Calculated properties

- CsKHgF6 (P3m1), on the lattice of CsRbHgF6: r2SCAN+rVV10 calculated band gap 0.00 eV
- Sc2SbS (R-3m, #166): SOGGA calculated band gap 0.00 eV